Calculated properties

Task: estimate the r²SCAN+rVV10 result for tetragonal Ni5SiTe2 [I4/mmm].
Answer: average volume per atom 15.6 Å^3/atom

Q: What does r2SCAN meta-GGA give for hexagonal ZrCu5 [P6/mmm]?
A: The EFG tensor eigenvalue Vzz for Zr is 5.97 ×10²¹ V/m², the electric field gradient asymmetry η at the zirconium nucleus is 0.00, the magnitude of CQ(Zr) is 25.4 MHz and the highest Zr NQR frequency is 7.62 MHz.

Task: estimate the r2SCAN meta-GGA result for CePdSn [Pnma].
Answer: n(Sn 5s) per atom summed over filled states 1.3, centroid of the occupied Sn 5s PDOS (EF = 0) -7.43 eV, n(Sn 5p) per atom summed over filled states 2.8 and centroid of the occupied Sn 5p PDOS (EF = 0) -2.19 eV

Task: estimate the r2SCAN meta-GGA result for orthorhombic KLaF4 [Pnma].
Answer: electron effective mass mn* (density of states) 34 m0, effective density of states at the conduction band edge at room temperature 5.1e+21 cm⁻³, energy separation between the two lowest conduction bands 0.00 eV, effective mass of a hole (m*h) 18 m0, mh* (DOS) 19 m0 and 300 K effective density of valence-band states NV 2.1e+21 cm⁻³

Q: What does r2SCAN meta-GGA give for monoclinic Ti2TaW2Mo4 [C2/m]?
A: The ε′(633 nm) is -0.46 and the absorptive part ε2 of the complex permittivity for 633 nm light is 27.

Q: What does r²SCAN+rVV10 give for monoclinic Ba2In2Bi2As [C2/m]?
A: The centroid of the occupied As 4p PDOS (EF = 0) is -2.14 eV.

Q: What does HSE06 hybrid DFT give for monoclinic LiSr2LaTe4 [P2/m]?
A: The calculated minimum direct band gap is 1.59 eV, the bandgap calculated with spin–orbit coupling (SOC) is 1.32 eV and the calculated smallest direct gap including spin–orbit coupling (SOC) is 1.32 eV.

Q: What does r²SCAN+U give for GdCoTeO6 [P-31c]?
A: The average spin moment per Gd atom including induced moments is 7 μ_B.